DFT results

Crystal, Space group, Functional, Density of states within about 0.2 eV of the Fermi level [states/eV per atom], Spin polarisation near the Fermi level [%], Largest spin moment on one atom [μB]
orthorhombic intermetallic RuRhCo6, "Pmm2, No. 25", PBEsol, 1.133, -10.37, 1.636